Simulation summary

Compound, Space group, Case, Theory, Remark, Result
Na4ZnAs2, #166, -, TASK, -, hole effective mass mh* harmonically averaged over directions 0.994 m_0
CdBeSSe, Pmn21, -, DD-r²SCANH, -, computed minimum direct band gap 3.532 eV
SbAs5P6, P31m, -, rVV10, -, density of electronic states g(E) within roughly 0.4 eV on either side of the Fermi level 0.155 states/eV per atom; G_VRH 18.31 GPa; E_VRH 45.00 GPa; highest Γ-point phonon frequency of the simulation cell 385.7 cm^-1; ΔE_mix vs. P-3m1 AsP and P-3m1 SbP 5.813 meV atom⁻¹; polycrystalline Poisson's ratio ν (Hill average) 0.229
InAl4AsPSb3, #8, -, DFT (r2SCAN), doubtful, hole effective mass mh* harmonically averaged over directions 0.223 m_0
NaBaHgSb, #216, -, r²SCAN+rVV10, -, ΔEf -0.80 eV per atom
K2Li2TiSe4, #21, -, DFT (PBEsol), -, low-frequency dielectric constant 11.5
Na2AgCl3, #71, +2% (001) biaxial strain, PBEsol+D3(BJ), without LO-TO splitting, highest Γ-point phonon frequency 210 cm^-1
ScGaAlN3, #44, -, PET-OMat-S (machine-learned potential), without LO-TO splitting, highest Γ-point phonon frequency 622 cm^-1
HfVTi2S8, #156, -, PBEsol+DMFT, -, largest local d moment surviving at long times in the paramagnet 0.796 μB; max. instantaneous d moment 1.890 μB; quasiparticle mass enhancement 1/Z 1.695
Co2NiSi3P6, #5, at 8 GPa, MACE-MPA-0 (machine-learned potential), without LO-TO splitting, highest Γ-point phonon frequency 461 cm^-1
InGaBi2S2, #8, -, MACE-MPA-0 (machine-learned potential), doubtful: it includes the strain energy of another functional's geometry, ΔE_mix vs. C2/m InBiS and C2/m GaBiS 3.366 meV atom⁻¹
AgZnAsO4, #82, -0.75% (001) biaxial strain, DFT (r2SCAN), -, lattice parameter a 5.010 Å; lattice parameter c 8.127 Å; calculated density 5.083 g/cm3; mean nearest-neighbour distance 1.826 Å; strain perpendicular to the (001) plane 1.489 %